Calculated properties

r²SCAN+U predicts that BaSr7Cu2Co6O24 (Amm2) has a total magnetic moment per atom of 0.42 Bohr magnetons per atom.
r²SCAN+rVV10 shifted to the HSE06 gap predicts that triclinic NaCmBr₄ (P-1) has an index of refraction at 589 nm along a principal axis tilted 28° from b of 1.88, a RI at 589 nm (vibration direction 46° from a) of 1.91 and a refractive index (589 nm, 28° from c) of 1.92.
r²SCAN+U gives tetragonal Rb₃V₂Cl₂F₅ (I4/mmm) a fluorine 2p occupation number per atom of 5.7 and an occupied F 2p band center relative to the valence band maximum of -5.35 eV.
DFT (r2SCAN) gives hexagonal Y₄C₂SbS (P-6m2) an Y 4d PDOS at EF (states/eV/Y atom) of 0.18, a C 2p PDOS at EF (states/eV/C atom) of 0.013, a Sb 5s PDOS at EF (states/eV/Sb atom) of 0.010, a Sb 5p PDOS at EF (states/eV/Sb atom) of 0.41 and a S 3p PDOS at EF (states/eV/S atom) of 0.005.